Ca2Pd6Ge3 (P-62m, no. 189) by PET-OMAD-S (machine-learned potential) -> second-order elastic constant C44 42.19 GPa, Poisson's ratio (Hill) 0.361, polycrystalline P-wave velocity 4.359 km/s, shear sound speed (polycrystalline) 2.034 km/s, θ_D from the mean sound velocity 260.6 K
TiSiO4 (P6_3mc, no. 186) by HSE -> formation energy -3.09 eV per atom